Calculated properties

compound  system  theory  remark  mean travel of the anions relative to the cations [Å]  effective charge of an anion over its travel [e]
o-HfO₂ (Pca2₁, polar)  (101) film, biaxial strain ε = 0%, uniform switching, spacer layer becoming polar and polar layer becoming spacer  r²SCAN+rVV10  -  0.572  -1.95
vacancy-compensated B-doped Pca2₁ ZrO₂, B on 6.25% of cation sites and vacancies on 1.56% of O sites  zero stress, single Zr₃₀B₂O₆₃ SQS, homogeneous polarization switching via Pbcm, O ions crossing the cation planes  r²SCAN+rVV10  -  0.676  -1.98
polar orthorhombic HfO₂ (space group Pca2_1) with 3.12% of the cations replaced by Gd and 3.12% by Ta  stress-free boundary conditions, one quasirandom Hf₃₀GdTaO₆₄ simulation cell, whole-cell polarization switching that swaps polar and spacer layers  r²SCAN+rVV10  -  0.573  -1.95
Ti-alloyed polar Pca2₁ ZrO₂ with Ti on 3.12% of cation sites  cell relaxed to zero stress, single Zr₃₁TiO₆₄ SQS, all units switched together via the tetragonal structure  r²SCAN+rVV10  -  0.569  -1.97
La/F co-substituted polar orthorhombic HfO₂, La at 12.5% of the cation sublattice and F at 6.25% of the anion sublattice  zero stress, single Hf₂₈La₄O₆₀F₄ SQS, homogeneous polarization switching via Pbcm, O ions crossing the cation planes  r²SCAN+rVV10  -  0.747  -1.90
vacancy-compensated Ga-doped Pca2₁ Hf₀.₅Zr₀.₅O₂, Ga on 6.25% of cation sites and vacancies on 1.56% of O sites  (111) layer under equibiaxial strain of 0%, one Hf₁₅Zr₁₅Ga₂O₆₃ special quasi-random cell, domain-wall-free polarization reversal through the tetragonal phase  r²SCAN+rVV10  the tetragonal structure is distorted  0.482  -1.96
vacancy-compensated Sr-doped Pca2₁ ZrO₂, Sr on 3.12% of cation sites and vacancies on 1.56% of O sites  ε = +3% (biaxial), (001) film, Zr₃₁SrO₆₃ SQS supercell, uniform P reversal, oxygen moving across the cation planes via a Pbcm structure  r²SCAN+rVV10  -  0.772  -2.09
vacancy-compensated Mg-doped Pca2₁ Hf₀.₅Zr₀.₅O₂, Mg on 3.12% of cation sites and vacancies on 1.56% of O sites  ε = -2% (biaxial), (111) film, Zr₁₆Hf₁₅MgO₆₃ SQS supercell, uniform P reversal, oxygen moving across the cation planes via a Pbcm structure  r²SCAN+rVV10  -  0.676  -2.00
polar orthorhombic (Pca21) HfO2 with Ca on 3.12% of the cation sites and compensating vacancies on 1.56% of the O sites  stress-free, one quasi-random Hf31CaO63 cell, uniform polarization reversal through the tetragonal structure  r²SCAN+rVV10  -  0.535  -1.95
Pca2_1 HfO₂:(La,Sc) with 3.12% La and 3.12% Sc on the cation sublattice and 1.56% charge-compensating V_O on the O sublattice  zero stress, single Hf₃₀LaScO₆₃ SQS, homogeneous polarization switching via Pbcm, O ions crossing the cation planes  r²SCAN+rVV10  -  0.685  -2.05
Pca2_1 HfO₂:(Al,Ce) with 6.25% Al and 3.12% Ce on the cation sublattice and 1.56% charge-compensating V_O on the O sublattice  stress-free boundary conditions, one quasirandom Hf₂₉Al₂CeO₆₃ simulation cell, whole-cell polarization switching that swaps polar and spacer layers  r²SCAN+rVV10  -  0.502  -1.94
polar orthorhombic Hf₀.₅Zr₀.₅O₂ (space group Pca2_1) with 12.5% of the cations replaced by La and 12.5% by Ta  stress-free boundary conditions, one quasirandom Hf₁₂Zr₁₂La₄Ta₄O₆₄ simulation cell, whole-cell polarization switching that swaps polar and spacer layers  r²SCAN+rVV10  the polar phase is strongly distorted  0.444  -1.97
wurtzite AlN with Mg on 12.5% of the cation sites and Si on 12.5% of the cation sites  stress-free, one quasi-random Al36Mg6Si6N48 cell, uniform polarization reversal through the layered hexagonal structure  r²SCAN+rVV10  -  1.176  -2.99
vacancy-compensated Gd-doped Pca2₁ ZrO₂, Gd on 6.25% of cation sites and vacancies on 1.56% of O sites  ε = +3% (biaxial), (001) film, Zr₃₀Gd₂O₆₃ SQS supercell, uniform P reversal, oxygen moving across the cation planes via a Pbcm structure  r²SCAN+rVV10  -  0.787  -2.09
vacancy-compensated Sc-doped Pca2₁ ZrO₂, Sc on 6.25% of cation sites and vacancies on 1.56% of O sites  ε = 0% (biaxial), (001) film, Zr₃₀Sc₂O₆₃ SQS supercell, uniform P reversal, oxygen moving across the cation planes via a Pbcm structure  r²SCAN+rVV10  -  0.710  -2.01
polar orthorhombic (Pca21) HfO2 with In on 12.5% of the cation sites and Nb on 12.5% of the cation sites  stress-free, one quasi-random Hf24In4Nb4O64 cell, uniform polarization reversal with the polar and spacer layers swapping roles  r²SCAN+rVV10  -  0.569  -1.95